Calculated properties

- Zn₃Ca₂O₅ [R-3m, no. 166]: PET-MAD-S 1.6 (machine-learned potential) elastic constant C44 58.10 GPa, Poisson's ratio (Hill average) 0.339, longitudinal speed of sound in a polycrystal 6.316 km/s, transverse speed of sound in a polycrystal 3.116 km/s, elastic Debye temperature 466.2 K